Crystal & Space group & System & lab value & Theory & Remark & Result \\
\hline
Cu3Ti & #225 & - & - & r2SCAN & - & lowest optical phonon at the zone centre (negative if imaginary) 156.3 cm⁻¹ \\
Pb2SnO4 & #1 & - & - & LDA & - & volume 17 Å³/atom \\
SnCo2LaSi & #107 & on the lattice of LaCo2SiGe & - & r2SCAN & - & lowest optical phonon at the zone centre (negative if imaginary) 147.9 cm⁻¹ \\
Ga3AlMn2Ti2 & #107 & - & - & r2SCAN & - & net moment 0.8 μB/atom \\
CuScSTe & #12 & - & - & SevenNet-l3i5+D3(BJ) (machine-learned potential) & - & energy of formation -1.1 eV/atom \\
WMoHfO8 & #156 & - & - & LDA & - & energy of formation -2.7 eV/atom \\
AuTaZr & #129 & - & - & HSE06 & - & volume 19 Å³/atom \\
SrB2SiS6 & #1 & - & - & evGW0@r²SCAN & - & calculated band gap 4.4 eV \\
CoP2O6 & P-31m & on the lattice of CoAs2O6 & - & r2SCAN & - & calculated band gap 1.8 eV \\
Y2Ba2O5 & #46 & - & - & B3LYP+SOC & - & calculated band gap 4.4 eV \\
PtSnTiSe6 & #156 & +3.6% biaxial strain in the (0001) plane, other dimensions held & - & r²SCAN+D3(BJ) & without LO-TO splitting & top optical phonon 254 cm-1 \\
VAu & Pmma & on the lattice of VPt & - & LDA & - & density of states within about 0.2 eV of the Fermi level 0.987 states/eV per atom; mean Fermi velocity 2.778 10⁵ m/s \\
BaHCl2 & #10 & - & - & PET-OMat-S (machine-learned potential) & - & volume 26 Å³/atom \\
ordered Ba0.75Sr0.25 & #221 & - & - & r2SCAN & - & density of states within about 0.2 eV of the Fermi level 1.519 states/eV per atom; mean Fermi velocity 1.871 10⁵ m/s \\
CuZr2Hf & #123 & - & - & PET-OMat-S (machine-learned potential) & - & energy of formation -0.1 eV/atom \\
PbHfO4 & #47 & - & - & HSE06 & - & calculated smallest direct gap 1.745 eV \\
Pd3Rh & #139 & - & - & HSE12s & - & density of states within about 0.2 eV of the Fermi level 0.649 states/eV per atom; spin polarisation near the Fermi level -77.12 %; largest spin moment on one atom 1.670 μB \\
LaFe2Al & R-3m & - & - & rSCAN & - & density of states within about 0.2 eV of the Fermi level 0.691 states/eV per atom; mean Fermi velocity 3.245 10⁵ m/s; spin polarisation near the Fermi level -19.22 %; largest spin moment on one atom 2.390 μB \\
trichromium silicide & #225 & +1.6% uniaxial strain along [001] & unstrained Cr3Si (A15, Pm-3n): band gap 0 eV (metallic, no gap) & r²SCAN-L & doubtful & calculated band gap 0.0 eV \\
NaSbW2O8 & #82 & - & - & MS-B86bl & - & volume 13 Å³/atom \\
Mo2Si2C & P63/mmc & - & - & r2SCAN & - & volume 14 Å³/atom \\
LuAs2P & #6 & - & - & HSE06 & doubtful & calculated band gap 0.2 eV \\
2H-AlAuO2 & #194 & - & - & PBEsol & - & volume 11 Å³/atom \\
SnCu3 & #139 & on the lattice of Cu3Ge & unstrained SnCu3 (phase not stated): resistivity 8.93 μΩ cm (298 K) & r2SCAN & - & phonon-limited resistivity at 300 K 3 μΩ cm \\
NiV & #123 & - & - & LDA & - & bulk modulus 247 GPa \\
AgRuMgSi & #216 & - & - & SevenNet-0 (machine-learned potential) & - & volume 15 Å³/atom \\
MgGeZn2O4 & #25 & on the lattice of MgSnZn2O4 & - & B1WC & - & calculated smallest direct gap 3.291 eV \\
GaW2Ti & #123 & - & - & vdW-DF-cx & - & calculated band gap 0.0 eV \\
WV4Hf & #216 & - & - & PBEsol & - & lowest optical phonon at the zone centre (negative if imaginary) 145.4 cm⁻¹; electrons' mean free path at 300 K 1.695 nm \\
ZnAl2Ba3 & #123 & - & - & PET-OMAD-S (machine-learned potential) & - & volume 33 Å³/atom \\
HfSeH2 & Pmn21 & +2% uniaxial strain along [100] & - & r²SCAN+SOC & - & calculated smallest direct gap 0.466 eV \\
chalcopyrite zinc tin diarsenide & - & - & formation enthalpy -58.6 kJ/mol & LDA & - & energy of formation -0.2 eV/atom \\